Calculated properties

At the GGA-PBEsol level, Pca2₁ Hf<sub>0.5</sub>Zr<sub>0.5</sub>O<sub>2</sub> with 6.25% Sn on the cation sites ((111) film with ε<sub>xx</sub> = ε<sub>yy</sub> = +2% in the film plane, one Hf<sub>15</sub>Zr<sub>15</sub>Sn<sub>2</sub>O<sub>64</sub> SQS supercell, homogeneous reversal, former spacer layers carrying the polarization afterwards and former polar layers acting as spacers) (remark: the same calculation in r2SCAN+rVV10 missed its lab check; another path to the same state is lower; real films switch at far lower fields) shows an E<sub>c</sub>,int from the path's maximum slope, forward direction of 12.0 MV/cm and an intrinsic coercive field from max. dE/dP along the path, backward switching of 11.9 MV/cm. At the r2SCAN-D4//ωB97X-D3(BJ) level, the protonolysis reaction ReCl<sub>5</sub> + HN(CH<sub>3</sub>)<sub>2</sub> → Re(N(CH<sub>3</sub>)<sub>2</sub>)Cl<sub>4</sub> + HCl in the gas phase (remark: the same calculation in ωB97M-V missed its lab check on transition metals' reaction enthalpies; strong spin-orbit coupling is left out) shows a Δ<sub>r</sub>H(298 K) of -57.3 kJ mol⁻¹. According to HSE, H at an interstitial site in Ge (at the measured lattice, charge 0, spin 1/2, about D3d symmetry, nucleus: Ge with 4 Ge at 2.43 to 2.45 Å, 5.92 Å from the atom with the most spin, mean of 6 alike) (remark: this charge is never the stable one; probably depends on the cell's size; the isotropic part lacks core polarization) has an a<sub>iso</sub>(⁷³Ge) of -19.1 MHz and an anisotropic ⁷³Ge hyperfine coupling constant b (A∥ = a + 2b) of -0.43 MHz. At the r²SCAN level, a complex of Si at the Al position and a vacant N site in AlN (total spin moment of 0 μB in the -2 charge state and 1 μB in the -3 charge state) (remark: one charge is never the lowest (negative U); this method missed its lab check) shows a trap level E<sub>t</sub> − E<sub>v</sub> (2-/3-) of 4.50 eV and a trap depth E<sub>c</sub> − E<sub>t</sub> (2-/3-) of 0.40 eV. At the r2SCAN ΔSCF on r2SCAN+rVV10 geometries level, a Si atom (in C3H9Si; bonded to 3 C, and to O of the surface) of reacted SiMe3Cl (split into C3H9Si (on O) and Cl (on La)) on hydroxylated hexagonal La<sub>2</sub>O<sub>3</sub>(0001) (10.0 OH/nm²) (areal coverage of 0.83 per square nanometer) (remark: not checked against measurements; one of several forms of this termination; the surface is metastable, as it has a lower form; other products may be lower; a little less sure, as it converged slowly) shows a Si 2p3/2 photoelectron line shift in binding energy, with Si coordinated to 3 C and one Cl in TMCS vapor set to zero of -2.64 eV and a screening part of the silicon 2p3/2 chemical shift, ref. Si bound to 3 C and Cl in gaseous TMCS of -1.00 eV. At the rev-vdW-DF2 level, an ordered monolayer of the alkyne C12H5F17 (R-C≡CH → RCC* + ½ H2, R = 1H,1H,2H,2H-perfluorodecyl) on bare Rh(111) surface (grafting density 3.22 molecules/nm², 2 per simulation cell) (remark: this kind of calculation missed its lab check; such changes were mostly too negative) shows a work function change upon coating of 0.06 eV. At the r²SCAN level, a Ga vacancy near the interface of HfO2 on GaN(0001) (4.2 Å into the GaN from interface 2, the N face, (000-1), of GaN against HfO2, at a site bonded to 4 N) (remark: one site in one model; the defect moves or rebonds away from this site; includes a wider rearrangement of the stack; not converged with the cell's size; the same calculation in HSE06 missed its lab check) shows an effective correlation energy U for defect charge q = +3 of 1.24 eV. According to r2SCAN+rVV10, the reaction HBr(g) → HBr(surface, split or whole) on HBr-adsorbed a-Al<sub>2</sub>O<sub>3</sub> (2.7 HBr/nm², initially bare surface) (surface area of 1.11 nm² per cell) (remark: not checked against measurements; a rebuilt layer, which a real surface needn't reach; one patch of a glass that a learned potential made) has an avg. reaction energy, zero to current coverage of -2.01 eV and an interval-averaged reaction energy (coverage from 0.9/nm² to the current coverage) of -1.72 eV. At the r²SCAN level, a complex of C at the O position and a vacant O site in low quartz (SiO<sub>2</sub>) (total spin moment of 1 μB in the +1 charge state and 2 μB in the 0 charge state) (remark: the spin is unsure; this method missed its lab check) shows a trap level E<sub>t</sub> − E<sub>v</sub> (+/0) of 2.78 eV and a trap depth E<sub>c</sub> − E<sub>t</sub> (+/0) of 3.83 eV. At the RPBE//r2SCAN+rVV10 level, the reaction HF(g) → F(surface) + 1/2 H2(g) on F-adsorbed Si(111) (θ = 3.9 F/nm², clean starting surface: 2×2 with adatoms and rest atoms) (surface area of 1.53 nm² per cell) (remark: r2SCAN+rVV10 missed its lab check on metals) shows an avg. reaction energy, zero to current coverage of -1.70 eV. At the r2SCAN+rVV10//rev-vdW-DF2 level, the reaction Ta(CH3OH)(CH3O)4N* → Ta(CH3O)4N* + CH3OH* on N-terminated ε-TaN(10-11) (remark: this method puts whole depositions too far uphill) shows a reaction energy with each species adsorbed separately of -1.02 eV. At the RPBE//r2SCAN+rVV10 level, initially bare rutile GeO2(110), after adsorbing 3.7 HF per nm² (1.07 nm² cell) (remark: sensitive to the slab's thickness) shows a ΔV<sub>vac</sub> relative to the unmodified surface, referenced to the bulk-like potential in the slab interior of -0.16 eV.